near-interfacial As DB site (backed by one In and two Ga) with hydrogen added to it in the Al2O3/In0.5Ga0.5As(110) heterostructure, In0.5Ga0.5As side, 0.6 Å from interface 1, i.e. the upper (110) face of In0.5Ga0.5As meeting Al2O3 by DFT-HSE06 (remark: one site in one model; the defect moves or rebonds away from this site; a lower structure may be missing; not checked against measurements) => binding energy (positive if bound) relative to interstitial H 8.0 Å into the In0.5Ga0.5As (Fermi level at the VBM of In0.5Ga0.5As) 0.55 eV, binding energy (positive if bound) relative to interstitial H 8.0 Å into the In0.5Ga0.5As (Fermi level at mid-gap of In0.5Ga0.5As) 0.55 eV, binding energy (positive if bound) relative to interstitial H 8.0 Å into the In0.5Ga0.5As (Fermi level at the CBM of In0.5Ga0.5As) 0.55 eV